| compound | symmetry | case | method | remark | surface energy γ [J/m²] | lab value |
|---|---|---|---|---|---|---|
| CaCo2Ge2 | I4/mmm | (116) surface | r2SCAN meta-GGA | - | 1.26 | - |
| dizirconium silicide (Zr2Si) | I4/mcm | (001) surface | r2SCAN+rVV10 | - | 2.34 | - |
| wurtzite InN | P63mc | (21-30) surface | r2SCAN meta-GGA | - | 1.53 | - |
| Ba2SrSn2O7(001) | I4/mmm | - | r2SCAN meta-GGA | - | 0.53 | - |
| Nb2Cr2C3(0001) | R-3m | - | r2SCAN meta-GGA | - | 1.53 | - |
| lithium tetrafluoronickelate(II) (Li2NiF4) | Imma | (101) surface | r2SCAN+U | - | 0.57 | - |
| MoMn3B4(100) | Pm | - | r2SCAN meta-GGA | - | 2.86 | - |
| ordered GaSb0.75P0.25(111) | P-43m | - | r2SCAN+rVV10 | may be polar | 0.89 | - |
| lanthanum gallium garnet (La3Ga5O12) | Ia-3d | (100) surface | r2SCAN meta-GGA | may be polar | 1.74 | - |
| SmAsTe(210) | Pnma | - | r2SCAN+rVV10 | - | 0.93 | - |
| MgHgSnSiP4(110) | I-4 | - | r2SCAN meta-GGA | - | 0.74 | - |
| CaIn2(10-13) | P63/mmc | - | r2SCAN+rVV10 | - | 0.98 | - |
| Sr2MnSbO6 | I4/m | (103) surface | r2SCAN meta-GGA | may be polar | 1.32 | - |
| Cu2B2TeS3(30-1) | C2 | - | r2SCAN meta-GGA | - | 0.29 | - |
| PbZrO4(112) | P-421m | - | r2SCAN+rVV10 | - | 1.37 | - |
| strontium bismuth niobate (SrBi2Nb2O9) | I4/mmm | (101) surface | r2SCAN meta-GGA | perhaps lowered by a distortion | 0.91 | - |
| La2Cu2Sn(301) | P4/mbm | - | r2SCAN meta-GGA | - | 0.93 | - |
| hafnium nitride (HfN) | P63/mmc | (10-10) surface | r2SCAN meta-GGA | - | 2.15 | - |
| zinc arsenate (Zn3(AsO4)2) | P21/c | (001) surface | r2SCAN meta-GGA | - | 0.63 | - |
| HfTiN(011) | Pmn21 | - | r2SCAN meta-GGA | - | 2.42 | - |
| wurtzite boron phosphide(11-20) | - | - | r2SCAN+rVV10 | - | 1.95 | - |
| Ca3ZnO(130) | Cmcm | - | r2SCAN meta-GGA | - | 0.56 | - |
| olivine-type calcium orthogermanate(100) | - | - | r2SCAN meta-GGA | - | 0.98 | - |
| Y6ZrO12(21-31) | R-3 | - | r2SCAN meta-GGA | may be polar | 0.88 | - |
| BaYCuTe3 | Cmcm | (010) surface | r2SCAN+rVV10 | - | 0.61 | - |
| Ni3Sn-type Mn3Sn(10-10) | - | - | r2SCAN meta-GGA | - | 1.04 | - |
| RaAs8 | P-1 | (211) surface | r2SCAN meta-GGA | perhaps lowered by a distortion | 0.44 | - |
| Bi3GeS6(001) | Cmc21 | - | r2SCAN+rVV10 | - | 0.26 | - |
| titanium dioxide-II(110) | Pbcn | - | r2SCAN meta-GGA | - | 1.12 | TiO2 (rutile, P42/mnm): mean surface energy 2.2 J/m² (anhydrous surface) |
| SnSe3(10-1) | P21/m | - | r2SCAN+rVV10 | - | 0.24 | - |
| Ru3Si | P4/mmm | (101) surface | r2SCAN meta-GGA | - | 2.56 | - |
| TaCo3Ga2(11-20) | P-3m1 | - | r2SCAN meta-GGA | - | 2.18 | - |